LiBSe$_2$ in #122, at a pressure of 4.5 GPa | BLYP | wavenumber of the lowest-lying optical phonon at the Brillouin zone centre (negative if imaginary) 94.60 cm⁻¹ | average high-frequency dielectric constant 6.063 | direction-averaged n(0) 2.462 | n$_e$ − n$_o$ 0.028
CdGe2Sn3Se6 in C2/m | r2SCAN | ΔE$_f$ -0.33 eV per atom
Be4S3O in P-43m | r2SCAN | ρ$_{calc}$ 2.513 g/cm3 | avg. NN distance r$_{NN}$ 1.883 angstrom | lattice parameter a 4.609 angstrom | S-site bond length averaged over the 4 nearest neighbours 2.086 angstrom
wurtzite gallium nitride in #186, [0001]–[1$\bar{1}$00] shear strain: +3% | HSE06 | theoretical band gap 3.12 eV [lab value: unstrained GaN (hexagonal, P63mc): band gap = 3.44 eV (298 K)]
V$_2$Al in #63, at a pressure of 9 GPa | PBEsol (remark: without LO-TO splitting) | highest-frequency Γ mode without LO–TO splitting 422 cm⁻¹
Nb$_3$Pd$_2$ in #139, -3% equibiaxial strain in (001) | r2SCAN | DOS within ~0.2 eV of E$_F$ 0.686 states/eV per atom | total energy per atom referenced to zero strain 37.65 meV per atom | mean in-plane normal stress in the tension-positive convention -12.82 GPa
Na$_2$LiTlI$_4$ in #65 | r2SCAN+D3(BJ) (remark: doubtful: the cell and its end members may not have kept one structure) | E$_{mix}$ (ref. Na$_3$TlI$_4$ and Li$_3$TlI$_4$, both Cmmm) -11.21 meV per atom
Sr$_2$Au$_4$ZnGaIn$_2$ in #21 | MACE-MPA-0 (machine-learned potential) | wavenumber of the lowest-lying optical phonon at the Brillouin zone centre (negative if imaginary) 29.57 cm⁻¹